First-principles data

At the GGA-PBE level, gamma-P3N5 shows a formation energy from the elements of -0.19 eV atom⁻¹. In the lab, P3N5 (phase not stated) shows a formation enthalpy of -71.4 kcal/mol (relative to white phosphorus).
At the SCAN level, Ge3Si2C (space group P3m1) (remark: doubtful: it includes the strain energy of another functional's geometry) shows a formation energy from the elements of 0.41 eV atom⁻¹.
At the rev-vdW-DF2 level, rhombohedral NaAg4Sb2 (sodium silver antimonide) (space group No. 166) shows a formation energy from the elements of -0.04 eV atom⁻¹.
According to MS2, cubic Ni-Ga-Al compound Ni2GaAl (space group No. 225) (remark: doubtful: it includes the strain energy of another functional's geometry) has a formation energy from the elements of -0.50 eV atom⁻¹.
At the GGA-PBEsol level, orthorhombic BiAs3Se2Te4 (space group No. 44) shows a formation energy from the elements of 0.03 eV atom⁻¹.
At the r²SCAN level, Ni2PCl (space group P4mm) (remark: doubtful: it includes the strain energy of another functional's geometry) shows a formation energy from the elements of -0.17 eV atom⁻¹.
At the SCAN level, trigonal SrTiO3 (strontium titanium oxide) (space group No. 156) (remark: doubtful: it includes the strain energy of another functional's geometry) shows a formation energy from the elements of -3.08 eV atom⁻¹. Measurements on SrTiO3 (perovskite, Pm-3m) find a formation enthalpy of -397 kcal/mol (298 K).
At the GGA-PBEsol level, rhombohedral Mg2Cd4ZnSe7 (magnesium cadmium zinc selenide) (space group No. 160) shows a formation energy from the elements of -0.75 eV atom⁻¹.
According to GGA-PBEsol, Mo6PbSe4S4 (space group P-1) (remark: doubtful: it includes the strain energy of another functional's geometry) has a formation energy from the elements of -0.65 eV atom⁻¹.
According to WC, trigonal HfMo2N3 (hafnium molybdenum nitride) (space group No. 164) (remark: doubtful: it includes the strain energy of another functional's geometry) has a formation energy from the elements of -0.87 eV atom⁻¹.
At the GGA-PBE level, YAlO3 (space group R32) (remark: doubtful: it includes the strain energy of another functional's geometry) shows a formation energy from the elements of -3.11 eV atom⁻¹. As measured, YAlO3 (perovskite, Pnma) has a formation enthalpy of -1813.4 kJ/mol (298 K).
According to GGA-PBEsol, monoclinic Sn3S2Se (space group No. 12) (C2/m ordering) has a formation energy from the elements of -0.46 eV atom⁻¹.
At the SevenNet-0 (machine-learned potential) level, Ga3Al5N8 (space group P3m1) (P3m1 order with 25% unlike pairs) shows a formation energy from the elements of -1.10 eV atom⁻¹.
At the r²SCAN level, trigonal VWS3Se (space group No. 156) (remark: doubtful: it includes the strain energy of another functional's geometry) shows a formation energy from the elements of -0.92 eV atom⁻¹.
According to r²SCAN, YInN2 (space group I4/mmm) (remark: doubtful: it includes the strain energy of another functional's geometry) has a formation energy from the elements of -0.93 eV atom⁻¹.
At the LDA level, monoclinic InSe (space group C2/m) (remark: doubtful: it includes the strain energy of another functional's geometry) shows a formation energy from the elements of -0.46 eV atom⁻¹. Measurements on InSe (phase not stated) find a formation enthalpy of -28 kcal/mol, or -0.607 eV/atom (298 K).